Calculated properties

Q: What does HSE06 ΔSCF on r2SCAN geometries give for Lu on Hf's site next to S on O's site in monoclinic HfO2 [P21/c] (charge -1, on the O site with 3 Hf at 2.04 to 2.14 Å, atom: Lu with 6 O at 2.14 to 2.33 Å and 1 S at 2.63 Å, part of the defect) (remark: such values missed their lab check, which had only other elements)?
A: The ΔEB(Lu 4d) relative to Lu_Hf (q = -1) is 0.14 eV.